Simulation summary

compound & symmetry & system & functional & remark & result \\
\hline
4H-SiC & P6$_{3}$mc & indium-for-carbon substitution (In$_{C}$), 4H, C(h) site, charge state +1, 2 unpaired electrons, free-carrier scattering neglected, defect concentration 1×10²⁰ cm⁻³ & r²SCAN + T-matrix and Boltzmann transport & this method missed its lab check on dopants that give free carriers; the defect's scattering is probably a little low; leaves out scattering by the defect's spin or reorientation & mean phonon-defect scattering rate from the force-constant change alone (2 THz) 0.73 ns⁻¹; mean phonon-defect scattering rate from the force-constant change alone (3 THz) 4.2 ns⁻¹; mean phonon-defect scattering rate from the force-constant change alone (4 THz) 17 ns⁻¹; mean phonon-defect scattering rate from the force-constant change alone (6 THz) 320 ns⁻¹; mean phonon-defect scattering rate from the force-constant change alone (8 THz) 230 ns⁻¹; mean phonon-defect scattering rate from the force-constant change alone (12 THz) 140 ns⁻¹ \\
beta-Ga2O3 & C2/m & N on O's site, threefold (two tetrahedral Ga neighbors) O site, charge +1, N relaxed off the site, no free-carrier scattering, 1e20 defects/cm³ & r²SCAN + T-matrix and Boltzmann transport & this method missed its lab check on dopants that give free carriers; the defect's scattering is probably a little low; the longest shear waves are probably too slow & mean phonon-defect scattering rate from the force-constant change alone (1 THz) 0.18 ns⁻¹ \\